Calculated properties

AuAlB₄ (P6/mmm, #191) | hybrid DFT (HSE06) | electronic DOS in a window of about ±0.2 eV centered on the Fermi energy: 0.094 states/eV per atom
Ag₂EuSi₂ (I4/mmm, #139), biaxial ε∥ = -0.8%, (110) plane | DFT (r2SCAN) | electronic DOS in a window of about ±0.2 eV centered on the Fermi energy: 0.969 states/eV per atom | spin polarization around the Fermi energy: 73.11 % | largest on-site spin moment: 6.406 Bohr magnetons
TaPt2Al5 (I4/mmm) | DFT (r2SCAN) | electronic DOS in a window of about ±0.2 eV centered on the Fermi energy: 0.293 states/eV per atom | VRH shear modulus G: 80.08 GPa | Hill-averaged Young's modulus: 203.8 GPa | elastic stiffness coefficient c11: 253.4 GPa | elastic stiffness coefficient c12: 106.8 GPa | elastic stiffness coefficient c13: 114.1 GPa
ZnZr (Pm-3m) | DFT-PBEsol | electronic DOS in a window of about ±0.2 eV centered on the Fermi energy: 0.280 states/eV per atom | average band velocity magnitude at EF: 3.325 10⁵ m/s
Ti₂NaO₄ (Imm2, #44) | DFT (r2SCAN) | electronic DOS in a window of about ±0.2 eV centered on the Fermi energy: 0.172 states/eV per atom | relative total energy (Pnma phase taken as zero): 118.8 meV/atom
InPt₅Ge (P4/mmm, #123), biaxial ε∥ = +1.5%, (001) plane | r²SCAN+SOC | electronic DOS in a window of about ±0.2 eV centered on the Fermi energy: 0.513 states/eV per atom
TaNb2W3Al2 (C2) | DFT (r2SCAN) | electronic DOS in a window of about ±0.2 eV centered on the Fermi energy: 0.951 states/eV per atom
RuLa₃Mg (Pm3̄m, #221) | r²SCAN+rVV10 | electronic DOS in a window of about ±0.2 eV centered on the Fermi energy: 0.901 states/eV per atom
Ti2NbSb (Ama2), -1.5% biaxial strain in the (001) plane | hybrid DFT (HSE06) | electronic DOS in a window of about ±0.2 eV centered on the Fermi energy: 0.806 states/eV per atom
Pd₄Pt₂Cu₂Mn (Imm2, #44) | DFT (LDA) | electronic DOS in a window of about ±0.2 eV centered on the Fermi energy: 0.714 states/eV per atom | spin polarization around the Fermi energy: 14.27 % | largest on-site spin moment: 3.508 Bohr magnetons
Au2InSn (P4/mmm), on the lattice of Au2AgSn | WC | electronic DOS in a window of about ±0.2 eV centered on the Fermi energy: 0.399 states/eV per atom
Ga₃AlAsSb₃ (P3m1, #156), biaxial ε∥ = -1%, (0001) plane | DFT-PBEsol | electronic DOS in a window of about ±0.2 eV centered on the Fermi energy: 0.033 states/eV per atom | strain energy: 2.407 meV/atom | mean biaxial stress (tension positive): -1.324 GPa